We ran GGA-PBEsol on the neutral lanthanum vacancy (VLa) in LaSe2 (space group C2/m) (24-atom cell, Se-rich) and found that its formation energy E_f is 2.57 eV. When neutral gallium on the cobalt site (GaCo) in Co2Ga2Sn (space group P-3m1) (30-atom cell, from the pure elements) is calculated with MACE-MPA-0 (machine-learned potential), the formation energy E_f is 0.55 eV.